compound & case & functional & remark & energy of the transition state less that on the clean surface, both relative to the gas [eV] \\
\hline
reaction MoCp(CO)2(NO)* → MoCp(CO)(NO)* + CO* on Mo(110) precovered with 1.7 (Cp) per nm² & surface cell area 1.75 nm² & r²SCAN+rVV10//rev-vdW-DF2 & the same calculation in rev-vdW-DF2 missed its lab check on clean surfaces' barriers; the clean surface's value is doubtful & -0.26 \\
reaction Ru(cyclo[C(CHCH3)CHCHCHCH])* → Ru* + cyclo[C(CHCH3)CHCHCHCH]* on Al-terminated RuAl(100) precovered with 7.4 Al per nm² & surface cell area 1.07 nm² & optB88-vdW//rev-vdW-DF2 & the same calculation in rev-vdW-DF2 missed its lab check on clean surfaces' barriers; a lower path, on which other bonds change too, may exist; only an estimate, as no saddle converged; the clean surface's value is doubtful & -0.25 \\
the reaction Ir(C2H4)* → Ir* + C2H4* on Ir(111) precovered with 3.9 CO per nm² & 1.03 nm² cell & RPBE//rev-vdW-DF2 & the clean surface was searched harder than the layer; DFT didn't follow the whole path & 0.68 \\
reaction Ru(EtCp)(dmpd)* → Ru(dmpd)* + (EtCp)* on Ru(0001) precovered with 10.1 H per nm² & 1.59 nm² cell, dmpd: 2,4-dimethylpentadienyl & optB88-vdW//rev-vdW-DF2 & the same calculation in rev-vdW-DF2 missed its lab check on clean surfaces' barriers; the layer rearranges into a higher form than its reference, and a lower one may exist; the search may have missed a lower arrangement of the layer; DFT didn't follow the whole path; the saddle is mainly another motion than the bond's breaking; the clean surface's value is doubtful & 0.80 \\
surface reaction Al(C$_2$H$_5$)$_3$(a) → Al(C$_2$H$_5$)$_2$(a) + C$_2$H$_5$(a) on Al-terminated θ-CuAl$_2$(001) in the presence of preadsorbed Cl (8.2 atoms nm⁻²) & surface cell area 1.46 nm² & rev-vdW-DF2 & this method missed its lab check on clean surfaces' barriers; the surface itself rearranges; it binds differently on the clean surface & 0.90 \\
surface reaction BH_ad → B_ad + H_ad on Rh(111) in the presence of 13.9 preadsorbed F per nm² & surface cell area 1.01 nm² & RPBE//rev-vdW-DF2 & only an estimate, as no saddle converged & 3.21 \\
reaction Ni(CO)4* → Ni(CO)3* + CO* on Al/Ni-terminated NiAl(110) precovered with 3.2 CH3 per nm² & surface cell area 0.94 nm² & rev-vdW-DF2 & this method missed its lab check on clean surfaces' barriers; it binds differently on the clean surface & -1.41 \\
reaction SiH3CH3* → CH3* + SiH3* on Si-terminated IrSi(011) (axes b < a < c) precovered with 3.2 (Cp) per nm² & surface cell area 1.57 nm² & rev-vdW-DF2 & this method missed its lab check on clean surfaces' barriers; only an estimate, as no saddle converged; the clean surface's cell may differ in width; it binds differently on the clean surface & 0.47 \\
F transfer to the surface (SiClF* → SiCl* + F*) on the Si-terminated C54-TiSi$_2$(111) slab with a preadsorbed Si adlayer of 17.6 atoms nm⁻² & surface cell area 1.36 nm² & RPBE//rev-vdW-DF2 & the layer has a lower arrangement that the search missed; the surface itself rearranges; the layer rearranges into a lower form than its reference; the search may have missed a lower arrangement of the layer & -0.66 \\
dissociation of SiH$_3$Cl* into SiH$_2$Cl* and H* on the Si-terminated CoSi$_2$(111) surface precovered with 16.1 Si atoms/nm² & surface cell area 1.12 nm² & RPBE//rev-vdW-DF2 & DFT didn't follow the whole path; the clean surface's value is doubtful; it binds differently on the clean surface & 0.31 \\
the reaction Co(tmeda)Cl* → CoCl* + tmeda* on Co/Si-terminated CoSi(100) precovered with 15.4 Si per nm² & 1.56 nm² cell, tmeda: tetramethylethylenediamine & RPBE//rev-vdW-DF2 & the saddle has no imaginary mode on a rigid slab; the surface itself rearranges; the layer is metastable; a lower path, on which other bonds change too, may exist; DFT didn't follow the whole path; the saddle is mainly another motion than the bond's breaking; it binds differently on the clean surface; the clean surface's cell may differ in width & -0.14 \\
the reaction Ni(CH2CHCH2)(Cp)* → Ni(CH2CHCH)(Cp)* + H* on Ni/Si-terminated NiSi(111) precovered with 2.6 Si per nm² & 1.16 nm² cell & r²SCAN+rVV10//rev-vdW-DF2 & the same calculation in rev-vdW-DF2 missed its lab check on clean surfaces' barriers; the clean surface was searched harder than the layer; it binds differently on the clean surface & 0.08 \\